Within HSE06 ΔSCF on r²SCAN+rVV10 geometries, a Cl atom (bonded to Si, and to Hf of the surface; accepting an H bond from O; one of 2 alike) of intact adsorbed SiCl4 on hydroxylated monoclinic HfO2(001), with 7.6 bridging OH per nm² (coverage 0.95 per nm²) (remark: not checked against measurements) is found to have a Cl 2p3/2 core-level shift (CLS) from the line of Cl bound to Si in gas-phase SiCl$_{4}$ of -2.78 eV.
Within HSE06 ΔSCF on r²SCAN+rVV10 geometries, a Cl atom (in AlCl2; bonded to Al; Cl-Al 2.16 Å) of reacted AlCl3 (split into AlCl2 (on F and O) and Cl (on Zn)) on fluorinated wurtzite ZnO(10$\bar{1}$0) with 11.9 F per nm² (θ = 0.75 nm⁻²) (remark: not checked against measurements; the surface is metastable, as it has a lower form; other products may be lower) is found to have a Cl 2p3/2 core-level shift (CLS) from the line of Cl bound to Al in gas-phase AlCl$_{3}$ of -0.78 eV.
A Cl atom (bonded to Ti of the surface) of the adsorbed product of the step TiCl4 → TiCl3* + Cl* on bare TiO$_{2}$ rutile (110) surface (θ = 0.87 nm⁻²) was studied in PBEsol ΔSCF on r²SCAN+rVV10 geometries (remark: not checked against measurements; the product may have lower forms), where its Cl 2p3/2 core-level shift (CLS) from the line of Cl bound to Ti in gas-phase TiCl$_{4}$ equals -2.11 eV.
Within r²SCAN ΔSCF on r²SCAN+rVV10 geometries, a Cl atom (in Cl2HSi; bonded to Si) of reacted SiHCl3 (split into Cl2HSi (on Al and N) and Cl (on Al)) on bare AlN(10-10) (coverage 1.08 per nm²) (remark: not checked against measurements; other products may be lower) is found to have a Cl 2p3/2 core-level shift (CLS) from the line of Cl bound to Si in gas-phase SiHCl$_{3}$ of -1.78 eV, a Cl 2p3/2 CLS in the initial-state approximation, relative to Cl bonded to Si in isolated SiHCl$_{3}$ molecules of -0.48 eV and a final-state contribution to the Cl 2p3/2 core-level shift relative to Cl bonded to Si in gas-phase SiHCl$_{3}$ of -1.30 eV.
Within r²SCAN ΔSCF on r²SCAN+rVV10 geometries, a Cl atom (in CH3AlCl; bonded to Al, and to Cu of the surface) of reacted AlMe2Cl (split into CH3AlCl (on Cu and O) and CH3O (with O from the slab, with no bond to the surface)) on bare Cu2O(111) (coverage 0.81 per nm²) (remark: not checked against measurements; another termination may be more stable; the surface is metastable, as it has a lower form; other products may be lower) is found to have a core-level Cl 2p3/2 binding-energy shift relative to Cl bonded to Al in gaseous AlMe2Cl of -0.51 eV, an initial-state part of the Cl 2p3/2 shift (relative to Cl bonded to Al in gaseous AlMe2Cl) of 1.65 eV and a final-state (screening) part of the Cl 2p3/2 shift (relative to Cl bonded to Al in gaseous AlMe2Cl) of -2.16 eV.
Within PBEsol ΔSCF on r²SCAN+rVV10 geometries, a Cl atom (bonded to Zr; one of 2 alike) of intact adsorbed ZrCl4 on bare Si$_{0.5}$Ge$_{0.5}$(100) in the p(2×2) buckled-dimer reconstruction (θ = 0.82 nm⁻²) (remark: not checked against measurements; one random arrangement of the alloy) is found to have a Cl 2p3/2 core-level shift (CLS) from the line of Cl bound to Zr in gas-phase ZrCl$_{4}$ of -2.60 eV.
A Cl atom (bonded to B) of intact adsorbed BCl3 on clean monoclinic ZrO$_{2}$($\bar{1}$11) slab (θ = 0.75 nm⁻²) was studied in r²SCAN ΔSCF on r²SCAN+rVV10 geometries (remark: not checked against measurements), where its Cl 2p3/2 core-level shift (CLS) from the line of Cl bound to B in gas-phase BCl$_{3}$ equals -2.81 eV, its Cl 2p3/2 CLS in the initial-state approximation, relative to Cl bonded to B in isolated BCl$_{3}$ molecules equals -1.58 eV and its final-state contribution to the Cl 2p3/2 core-level shift relative to Cl bonded to B in gas-phase BCl$_{3}$ equals -1.23 eV.
Within r²SCAN ΔSCF on r²SCAN+rVV10 geometries, a Cl atom (in Cl2OW; bonded to W, and to Si and Co of the surface) of reacted WOCl4 (split into Cl2OW (on Co and Si), Cl (on Si) and Cl (on Co and Si)) on bare CoSi2(111), ending in a Si-Co-Si trilayer (coverage 0.91 per nm²) (remark: not checked against measurements; other products may be lower) is found to have a BE(Cl 2p3/2) + Φ(adsorbate-free surface) − BE(Cl 2p3/2, Cl bonded to W in WOCl$_{4}$ gas) of -1.61 eV, a Cl 2p3/2 BE shift, initial-state part (adsorbate-free surface WF added, reference: Cl bonded to W in gas-phase WOCl$_{4}$) of 0.94 eV and a Cl 2p3/2 BE shift due to final-state effects, referenced to Cl bound to W in WOCl$_{4}$ vapor (WF of the adsorbate-free surface added to the BE) of -2.55 eV.
A Cl atom (bonded to B) of intact adsorbed BCl3 on clean amorphous Al$_{2}$O$_{3}$ (θ = 0.90 nm⁻²) was studied in PBEsol ΔSCF on r²SCAN+rVV10 geometries (remark: not checked against measurements; one small patch, and a learned potential made the glass; at best metastable, as a reacted form is lower; a bond of the surface opens), where its Cl 2p3/2 core-level shift (CLS) from the line of Cl bound to B in gas-phase BCl$_{3}$ equals -1.71 eV.
Within HSE06 ΔSCF on r²SCAN+rVV10 geometries, a Cl atom (bonded to Ta, and to Si of the surface; Cl-Ta 2.45 Å, Cl-surface Si 2.24 Å; one of 2 alike) of intact adsorbed TaCl5 on bare (0001)-oriented β-Si$_{3}$N$_{4}$ surface (θ = 0.67 nm⁻²) (remark: not checked against measurements; the surface is metastable, as it has a lower form; partly dissociated, with a bond stretched by over 18%) is found to have a Cl 2p3/2 binding energy shift with respect to the mean Cl bonded to Ta in the free TaCl$_{5}$ molecule (5 atoms) of 0.10 eV.
A Cl atom (bonded to Sn; Cl-Sn 2.33 Å; one of 3 alike) of intact adsorbed SnCl4 on α-cristobalite SiO$_{2}$(101) surface with 2.4 OSi(CH3)3 and 2.4 OH groups per nm² (θ = 0.61 nm⁻²) was studied in HSE06 ΔSCF on r²SCAN+rVV10 geometries (remark: not checked against measurements; one of several forms of this termination), where its Cl 2p3/2 core-level shift (CLS) from the line of Cl bound to Sn in gas-phase SnCl$_{4}$ equals -1.83 eV.
A Cl atom (bonded to Hf; Cl-Hf 2.33 Å) of intact adsorbed HfCl4 on bare 4H-SiC(11-20) (coverage 0.93 per nm²) was studied in PBEsol ΔSCF on r²SCAN+rVV10 geometries (remark: not checked against measurements), where its Cl 2p3/2 core-level shift (CLS) from the line of Cl bound to Hf in gas-phase HfCl$_{4}$ equals -1.62 eV.
A Cl atom (bonded to Al, and to W of the surface) of intact adsorbed AlMe2Cl on clean W(110) surface (θ = 0.88 nm⁻²) was studied in r²SCAN ΔSCF on r²SCAN+rVV10 geometries (remark: not checked against measurements; at best metastable, as a reacted form is lower), where its core-level Cl 2p3/2 binding-energy shift (relative to Cl bonded to Al in gaseous AlMe2Cl, after adding the adsorbate-free surface's work function) equals -1.49 eV, its initial-state part of the Cl 2p3/2 shift (relative to Cl bonded to Al in gaseous AlMe2Cl, after adding the adsorbate-free surface's work function) equals 1.57 eV and its final-state (screening) part of the Cl 2p3/2 shift (relative to Cl bonded to Al in gaseous AlMe2Cl, after adding the adsorbate-free surface's work function) equals -3.06 eV.
A Cl atom (bonded to Ge) of intact adsorbed GeCl4 on bare Ir(111) (coverage 0.98 per nm²) was studied in RPBE ΔSCF on r²SCAN+rVV10 geometries (remark: not checked against measurements; partly dissociated, with a bond stretched by over 18%; at best metastable, as a reacted form is lower; a charge-transfer final state, so the main line may lie higher), where its BE(Cl 2p3/2) + Φ(adsorbate-free surface) − BE(Cl 2p3/2, Cl bonded to Ge in GeCl$_{4}$ gas) equals -2.90 eV.
Within RPBE ΔSCF on r²SCAN+rVV10 geometries, a Cl atom (bonded to Al, and to Ti of the surface; one of 2 alike) of intact adsorbed AlMeCl2 on bare, unpassivated (100) TiN (θ = 0.86 nm⁻²) (remark: not checked against measurements) is found to have a core-level Cl 2p3/2 binding-energy shift (relative to Cl bonded to Al in gaseous AlMeCl2, after adding the adsorbate-free surface's work function) of -3.14 eV.
Within HSE06 ΔSCF on r²SCAN+rVV10 geometries, a Cl atom (bonded to In of the surface) of the adsorbed product of the step MoO2Cl2 → MoO2Cl* + Cl* on bare InAs(110) (coverage 0.64 per nm²) (remark: not checked against measurements; the product may have lower forms) is found to have a Cl 2p3/2 core-level shift (CLS) from the line of Cl bound to Mo in gas-phase MoO$_{2}$Cl$_{2}$ of -4.18 eV.